DFT-HSE06 gives copper incorporated on the zinc sublattice in zinc oxide (charge 0, spin 1/2, about Cs symmetry, nucleus: Zn with 4 O at 1.97 to 1.98 Å, 3.22 Å from the atom with the most spin, mean of 2 alike) (remark: its structure isn't quite that of the measured centre) a ⁶⁷Zn quadrupolar coupling constant CQ of 1.60 MHz, an EFG asymmetry parameter η of 0.12, a Voronoi spin population of the atom of 0.002 electrons, a p-orbital spin population in the atom's PAW sphere of 0.001 electrons and a Nd↑ − Nd↓ in the atom's PAW sphere of 0.001 electrons.